Calculated properties

* gas-phase electron-impact dissociative ionization SbFBr$_{2}$ + e⁻ → Br⁺ + SbFBr + 2e⁻: PBE0-D3(BJ)//ωB97X-D3(BJ) (remark: not checked against measurements) thermochemical threshold at 0 K 14.66 eV
* the gas-phase dissociative ionization e⁻ + n-C3F7OCF=CF2 → CF2CFOCF2CF2⁺ (rearranged) + CF3 + 2 e⁻, parent molecule: perfluoro(propyl vinyl ether): ωB97M-V//ωB97X-D3(BJ) thermochemical threshold at 0 K 12.00 eV
* gas-phase dissociative ionization e⁻ + n-C3F7OCH3 → CH3OCFCF2CF3 + F⁺ + 2 e⁻, parent molecule: heptafluoropropyl methyl ether: PBE0-D3(BJ)//ωB97X-D3(BJ) thermochemical threshold at 0 K 22.40 eV
* gas-phase electron-impact dissociative ionization NbO$_{2}$(OH) + e⁻ → O⁺ + NbO(OH) + 2e⁻: B2GP-PLYP-D3(BJ)//ωB97X-D3(BJ) (remark: not checked against measurements) thermochemical threshold at 0 K 20.58 eV